Computed values

CrW3O12 in Cm by r2SCAN → density 6.017 g/cm³, mean distance to the nearest neighbour 1.756 Å, β of the conventional cell 90.42 °, shortest distance from O to its first shell of neighbours 1.601 Å
Ni3PtFe2 in R-3m by PBEsol → density 11.59 g/cm³, mean distance to the nearest neighbour 2.501 Å, lattice constant a 5.069 Å, lattice constant c 18.65 Å, mean distance from the Fe site to its 12 nearest neighbours 2.522 Å
Rb2K2MgBi2 in R-3m by r2SCAN → density 3.265 g/cm³, mean distance to the nearest neighbour 3.267 Å, lattice constant a 6.383 Å, lattice constant c 29.90 Å, mean distance from the Mg site to its 2 nearest neighbours 2.711 Å
Nb4Hf in C2/m by r2SCAN → density 9.730 g/cm³, mean distance to the nearest neighbour 2.839 Å, lattice constant a 13.99 Å, lattice constant b 4.645 Å, lattice constant c 2.922 Å, β of the conventional cell 98.50 °
CaPdO3 in P63mc by HSE06 → density 4.721 g/cm³, mean distance to the nearest neighbour 2.030 Å, lattice constant a 5.466 Å, lattice constant c 5.288 Å, mean distance from the Pd site to its 6 nearest neighbours 1.981 Å
AsS in Cmc21 by rev-vdW-DF2 → density 4.274 g/cm³, mean distance to the nearest neighbour 2.384 Å, lattice constant a 11.53 Å, lattice constant b 4.677 Å, lattice constant c 9.250 Å, shortest distance from As to another atom 2.382 Å [experimental value: AsS (realgar, P21/c): density = 3.56 g/cm³]
HfSnGe2 in Pmc2_1 by r2SCAN → density 7.613 g/cm³, mean distance to the nearest neighbour 2.688 Å, lattice constant a 4.314 Å, lattice constant b 8.045 Å, lattice constant c 5.561 Å, mean distance from the Hf site to its 4 nearest neighbours 2.709 Å
Pd3Rh2Fe2 in R3m by PBEsol → density 11.19 g/cm³, mean distance to the nearest neighbour 2.583 Å, lattice constant a 2.684 Å, lattice constant c 45.43 Å, mean distance from the Rh site to its 12 nearest neighbours 2.672 Å